First-principles data

Within PBE, the (11-20) face of Cd2ZnSTe2 (No. 156) (6.5-Å-thick slab) (remark: doubtful: it includes the strain energy of another functional's geometry) is found to have a surface energy of 0.23 J/m².

The (010) surface of Sc2TiSiO7 (Cm) (13.1 Å film) was studied in MACE-MPA-0 (machine-learned potential), where its surface energy equals 1.29 J/m².

The (100) surface of rutile SnO2 (P42/mnm) (11.9 Å film) was studied in LDA (remark: doubtful: it includes the strain energy of another functional's geometry), where its surface energy equals 1.58 J/m².

Within PBE, the (0001) surface of D019 Fe3Ga (P63/mmc) (4.1 Å film) (remark: doubtful: it includes the strain energy of another functional's geometry) is found to have a surface energy of 2.12 J/m².

Within MEAM (force field), the (110) face of CoFe (No. 221) (3.9-Å-thick slab) is found to have a surface energy of 2.38 J/m².

Within revPBE, the (010) surface of Nb2WVO8 (Cmm2) (10.2 Å film) (remark: not the ground state; doubtful: it includes the strain energy of another functional's geometry) is found to have a surface energy of 0.81 J/m².

Within MACE-MPA-0 (machine-learned potential), the (001) face of Ta2C (No. 227) (4.4-Å-thick slab) is found to have a surface energy of 2.53 J/m².

Within MACE-MPA-0 (machine-learned potential), the (010) face of GeSiN2O (No. 9) (8.5-Å-thick slab) is found to have a surface energy of 1.67 J/m².